Relaxed structures from a DFT study of the etch step (*N)3SiF + HF(g) + HF(g) → (*N)2SiF2 + *NH + HF(g) (HF breaking the Si-N back bond, with a second HF as the proton's relay) on amorphous Si3N4 with 4.3 NH2 and 4.3 NH per nm²

They can include metastable forms, forms that only their symmetry keeps from distorting, and reference structures, such as a clean host or a free molecule. Many lattices were held, and may come from another functional. Learned potentials proposed many of the starting structures, and made any amorphous part.

A slab (3 F, 28 H, 45 N and 31 Si atoms), relaxed in r2SCAN+rVV10 with the first 39 atoms held:
107
Lattice="10.7284 0 0 0.5929 10.8538 0 0 0 25" pbc="T T F"
H 2.188 4.547 6
H 5.754 2.33 6.18
H 10.494 4.261 6.169
H 3.997 7.335 6.398
H 6.981 8.052 6.418
H 3.483 2.948 6.589
H 6.258 10.457 6.727
H 5.228 4.859 6.786
Si 1.007 4.577 6.898
H 1.956 8.568 7.009
H 10.335 1.802 7.179
N 3.734 6.919 7.282
Si 5.192 1.868 7.478
N 3.711 2.662 7.536
N 8.811 6.255 7.483
H 2.967 10.382 7.474
N 5.474 0.144 7.553
H 8.732 0.884 7.606
H 11.187 8.916 7.608
N 0.959 6.191 7.706
Si 7.428 7.49 7.714
N 8.138 0.096 7.828
Si 4.791 5.75 7.882
Si 2.231 7.385 7.867
N 10.335 8.554 8.019
N 1.193 3.546 8.275
Si 10.277 6.88 8.401
N 3.258 10.443 8.433
Si 10.619 2.415 8.501
N 6.178 6.616 8.522
Si 6.697 0.455 8.707
N 6.376 2.136 8.839
Si 2.889 3.427 8.774
Si 9.291 9.658 8.783
Si 8.696 4.95 8.914
N 7.897 8.588 8.904
N 9.094 3.269 8.985
N 3.942 4.813 9.137
N 2.371 7.853 9.543
Si 2.265 0.794 9.615
N 0.545 1.14 9.555
Si 3.484 9.26 9.632
Si 7.49 3.039 9.838
N 9.806 5.951 9.789
N 7.269 4.746 9.879
N 3.079 2.261 9.997
N 4.978 8.638 10.01
Si 6.637 8.922 10.038
Si 6.427 6.208 10.221
N 7.101 10.538 10.339
N 9.644 10.538 10.304
Si 3.931 5.086 10.822
N 3.416 10.558 10.812
Si 10.529 0.266 10.882
Si 1.969 7.055 11.1
N 7.014 7.607 11.104
N 5.007 6.281 11.237
N 2.301 5.328 11.279
N 7.79 2.498 11.475
Si 10 5.752 11.463
Si 8.422 10.341 11.502
Si 3.669 2.447 11.616
N 4.656 3.785 11.594
Si 4.724 7.937 11.626
N 0.957 9.679 11.6
N 11.11 7.042 11.741
N 10.495 4.114 11.872
N 3.035 7.982 12.141
N 4.736 1.259 12.236
Si 9.432 2.736 12.24
N 10.504 1.351 12.255
Si 1.442 4.241 12.347
N 8.96 8.872 12.332
Si 4.376 10.699 12.265
Si 10.622 8.558 12.367
H 5.092 4.023 12.482
N 8.681 6.03 12.483
Si 6.44 1.779 12.577
N 2.233 2.714 12.573
Si 7.902 7.528 12.561
N 5.262 9.275 12.605
Si 2.147 9.355 12.808
N 7.377 0.385 12.878
Si 1.292 1.408 13.231
H 8.544 5.487 13.347
N 2.925 10.82 13.311
H 5.595 9.07 13.541
F 1.427 4.932 13.797
H 8.11 10.794 13.775
N 6.187 2.816 13.891
N 0.842 8.773 13.866
N 9.087 2.906 14.002
N 7.069 7.585 14.061
H 6.724 3.627 14.215
H 8.544 2.106 14.333
H 5.337 2.688 14.422
H 8.569 3.814 14.367
H 10.018 2.806 14.473
H 7.079 6.68 14.54
H 0.993 7.971 14.471
H 10.818 9.83 14.649
H 7.391 8.293 14.709
N 0.81 1.894 14.812
F 7.788 4.878 14.757
F 10.267 10.541 15.118
H 0.327 1.17 15.341
H 1.545 2.31 15.371

A slab (1 F, 26 H, 45 N and 31 Si atoms), relaxed in r2SCAN+rVV10 with the first 39 atoms held:
103
Lattice="10.7284 0 0 0.5929 10.8538 0 0 0 25" pbc="T T F"
H 2.188 4.547 6
H 5.754 2.33 6.18
H 10.494 4.261 6.169
H 3.997 7.335 6.398
H 6.981 8.052 6.418
H 3.483 2.948 6.589
H 6.258 10.457 6.727
H 5.228 4.859 6.786
Si 1.007 4.577 6.898
H 1.956 8.568 7.009
H 10.335 1.802 7.179
N 3.734 6.919 7.282
Si 5.192 1.868 7.478
N 3.711 2.662 7.536
N 8.811 6.255 7.483
H 2.967 10.382 7.474
N 5.474 0.144 7.553
H 8.732 0.884 7.606
H 11.187 8.916 7.608
N 0.959 6.191 7.706
Si 7.428 7.49 7.714
N 8.138 0.096 7.828
Si 4.791 5.75 7.882
Si 2.231 7.385 7.867
N 10.335 8.554 8.019
N 1.193 3.546 8.275
Si 10.277 6.88 8.401
N 3.258 10.443 8.433
Si 10.619 2.415 8.501
N 6.178 6.616 8.522
Si 6.697 0.455 8.707
N 6.376 2.136 8.839
Si 2.889 3.427 8.774
Si 9.291 9.658 8.783
Si 8.696 4.95 8.914
N 7.897 8.588 8.904
N 9.094 3.269 8.985
N 3.942 4.813 9.137
N 2.371 7.853 9.543
Si 2.26 0.793 9.617
N 0.539 1.139 9.562
Si 3.487 9.26 9.629
Si 7.496 3.03 9.838
N 9.801 5.959 9.785
N 7.273 4.741 9.89
N 3.073 2.262 9.999
N 4.981 8.625 9.998
Si 6.64 8.918 10.04
Si 6.428 6.202 10.217
N 7.102 10.532 10.344
N 9.645 10.524 10.314
Si 3.929 5.096 10.823
N 3.429 10.559 10.805
Si 10.525 0.27 10.899
Si 1.962 7.073 11.106
N 7.043 7.591 11.097
N 2.306 5.345 11.287
N 5.015 6.287 11.251
Si 10.029 5.753 11.447
N 7.788 2.459 11.458
Si 8.426 10.337 11.511
Si 3.661 2.451 11.618
N 4.647 3.789 11.586
Si 4.698 7.947 11.615
N 0.963 9.689 11.615
N 11.103 7.06 11.739
N 10.518 4.117 11.826
N 3.034 7.996 12.141
N 4.738 1.269 12.243
N 10.488 1.362 12.269
Si 9.426 2.769 12.285
Si 1.442 4.244 12.34
Si 4.373 10.705 12.263
Si 10.64 8.574 12.421
N 8.962 8.865 12.374
Si 6.449 1.774 12.541
H 5.109 4.01 12.466
N 8.713 6.017 12.505
Si 7.921 7.511 12.544
N 2.232 2.718 12.584
N 5.263 9.279 12.586
Si 2.138 9.366 12.844
N 7.384 0.39 12.899
Si 1.274 1.412 13.234
H 8.615 5.338 13.254
N 2.938 10.836 13.311
H 5.755 9.115 13.459
H 7.849 10.668 13.72
N 6.194 2.881 13.821
F 1.408 4.938 13.794
N 9.008 3.202 13.916
N 0.866 8.781 13.877
N 7.047 7.648 14.04
H 6.942 3.454 14.185
H 6.436 6.877 14.287
H 8.578 2.429 14.418
H 5.412 2.757 14.445
H 9.874 3.398 14.419
H 1.002 8.025 14.536
N 0.788 1.879 14.817
H 7.64 7.855 14.835
H 0.161 1.23 15.278
H 1.56 2.082 15.442

A slab (3 F, 28 H, 45 N and 31 Si atoms), relaxed in r2SCAN+rVV10 with the first 39 atoms held:
107
Lattice="10.7284 0 0 0.5929 10.8538 0 0 0 25" pbc="T T F"
H 2.188 4.547 6
H 5.754 2.33 6.18
H 10.494 4.261 6.169
H 3.997 7.335 6.398
H 6.981 8.052 6.418
H 3.483 2.948 6.589
H 6.258 10.457 6.727
H 5.228 4.859 6.786
Si 1.007 4.577 6.898
H 1.956 8.568 7.009
H 10.335 1.802 7.179
N 3.734 6.919 7.282
Si 5.192 1.868 7.478
N 3.711 2.662 7.536
N 8.811 6.255 7.483
H 2.967 10.382 7.474
N 5.474 0.144 7.553
H 8.732 0.884 7.606
H 11.187 8.916 7.608
N 0.959 6.191 7.706
Si 7.428 7.49 7.714
N 8.138 0.096 7.828
Si 4.791 5.75 7.882
Si 2.231 7.385 7.867
N 10.335 8.554 8.019
N 1.193 3.546 8.275
Si 10.277 6.88 8.401
N 3.258 10.443 8.433
Si 10.619 2.415 8.501
N 6.178 6.616 8.522
Si 6.697 0.455 8.707
N 6.376 2.136 8.839
Si 2.889 3.427 8.774
Si 9.291 9.658 8.783
Si 8.696 4.95 8.914
N 7.897 8.588 8.904
N 9.094 3.269 8.985
N 3.942 4.813 9.137
N 2.371 7.853 9.543
Si 2.265 0.796 9.612
N 0.544 1.139 9.556
Si 3.483 9.261 9.635
Si 7.491 3.039 9.83
N 9.802 5.954 9.791
N 7.269 4.743 9.88
N 3.077 2.263 9.998
N 4.981 8.642 10.019
Si 6.641 8.917 10.04
Si 6.425 6.207 10.22
N 7.102 10.535 10.339
N 9.644 10.538 10.307
Si 3.923 5.097 10.822
N 3.42 10.565 10.807
Si 10.537 0.25 10.883
Si 1.956 7.075 11.112
N 7.034 7.596 11.094
N 5.007 6.286 11.236
N 2.295 5.341 11.285
N 7.796 2.488 11.464
Si 10 5.765 11.463
Si 8.423 10.346 11.503
Si 3.663 2.452 11.615
N 4.645 3.793 11.593
Si 4.712 7.94 11.629
N 0.964 9.669 11.599
N 11.096 7.055 11.755
N 10.492 4.118 11.866
N 3.037 7.992 12.146
N 4.736 1.265 12.235
Si 9.443 2.732 12.215
N 10.507 1.347 12.253
Si 1.439 4.247 12.344
Si 4.374 10.701 12.257
Si 10.622 8.577 12.424
N 8.946 8.881 12.354
H 5.076 4.03 12.483
N 8.672 6.023 12.494
Si 6.439 1.793 12.556
N 2.226 2.717 12.573
Si 7.893 7.529 12.565
N 5.276 9.28 12.606
Si 2.131 9.354 12.841
N 7.395 0.415 12.887
Si 1.3 1.399 13.225
N 2.936 10.824 13.31
H 8.643 5.531 13.387
H 5.492 9.062 13.574
H 7.861 10.696 13.711
F 1.409 4.912 13.806
N 6.191 2.858 13.853
N 0.847 8.809 13.872
N 9.095 2.899 13.983
N 7.043 7.556 14.056
H 6.743 3.651 14.178
H 8.455 2.177 14.319
H 8.686 3.807 14.335
H 5.371 2.721 14.425
H 10.009 2.714 14.477
H 7.089 6.667 14.559
H 0.948 8.103 14.59
H 7.281 8.3 14.699
N 0.805 1.88 14.813
F 7.812 4.932 14.944
H 1.478 2.447 15.316
H 0.493 1.129 15.421
H 7.972 4.069 16.129
F 8.154 3.331 16.732
